{"compound": "glassy InGaZnO₄", "system": "O atom (bonded to 2 In and 1 Ga at 1.90 to 2.09 Å), defect-free quenched configuration #4", "method": "LAK on r2SCAN geometries", "remark": "such values missed their lab check; a learned potential made the glass", "C_Q(¹⁷O) [MHz]": 3.14}